{"compound": "orthorhombic Bi2Au3Cs3", "space_group": "Cmcm, no. 63", "method": "DFT (r2SCAN)", "magnetization M [μB/atom]": 0.00}
{"compound": "cubic Laves phase Al2La", "method": "DFT (r2SCAN)", "ΔEf [eV atom⁻¹]": -0.54, "lab value": "formation enthalpy -150.62 kJ/mol (298 K)"}
{"compound": "Sr2AlIrS5", "space_group": "P-1", "method": "DFT (r2SCAN)", "magnetization M [μB/atom]": 0.00}
{"compound": "nickeline (NiAs)", "space_group": "P63/mmc, no. 194", "system": "(10-12) slab, treated as non-magnetic", "method": "DFT (r2SCAN)", "work function [eV]": 5.05}
{"compound": "cubic NaSbO3(110) surface", "space_group": "Fd-3m, no. 227", "method": "DFT (r2SCAN)", "surface energy σ [J m⁻²]": 1.41}
{"compound": "orthorhombic Ni9Ge", "space_group": "Pmmm, no. 47", "method": "DFT (r2SCAN)", "remark": "the magnetic order is undecided", "largest local moment [μ_B]": 0.84, "net magnetization [T]": 0.60, "magnitude of the spin polarisation P at the Fermi energy [%]": 69}
{"compound": "cubic Re2MoSi", "space_group": "Fm-3m, no. 225", "method": "DFT-PBEsol", "atomic volume [A^3/atom]": 14.0}
{"compound": "Hf3BC2", "space_group": "Cmcm", "method": "revTPSS", "ΔEf [eV atom⁻¹]": -0.99}
{"compound": "cubic Ga7ZnAu4", "space_group": "P-43m, no. 215", "method": "DFT (r2SCAN)", "magnetization M [μB/atom]": 0.00}
{"compound": "rhombohedral CrNiO3(10-14) surface", "space_group": "R-3, no. 148", "method": "DFT (r2SCAN)", "surface energy σ [J m⁻²]": 1.16}
{"compound": "Mo3PN4", "space_group": "R3m", "method": "r2SCAN+rVV10", "magnetization M [μB/atom]": 0.00}
{"compound": "orthorhombic TiMnCaN3", "space_group": "Pmmn, no. 59", "method": "DFT (r2SCAN)", "ΔEf [eV atom⁻¹]": -1.29}